r²SCAN gives Sr5MgS6 [C2/m, monoclinic] (-2.4% uniaxial strain parallel to [010]) an atomic volume of 25.6 A^3/atom.

r²SCAN+SOC predicts that Nb2Rh4ZnHg [Cmmm] has an electronic DOS in a window of about ±0.4 eV centered on the Fermi energy of 0.397 states/eV per atom.

vdW-DF-cx predicts that ZrNb2C2 [R-3m, rhombohedral] (lattice parameters set to TaNb2C2 values) has an electronic DOS in a window of about ±0.2 eV centered on the Fermi energy of 0.297 states/eV per atom.

Measurements on unstrained ZrS2 (hexagonal, P-3m1) find a density of 3.82 g/cm³ (theoretical density). r²SCAN+D3(BJ) gives ZrS2 [R-3m] (-1% biaxial strain in the (0001) plane) a unit-cell edge length a of 3.637 Å, a unit-cell parameter c of 53.21 Å, a crystallographic density Dx of 3.808 g cm⁻³, a mean nearest-neighbour (NN) spacing of 2.555 Å, a distance from sulfur to the closest atom in its first coordination shell of 2.555 Å and a maximum first-shell bond length around sulfur of 2.555 Å.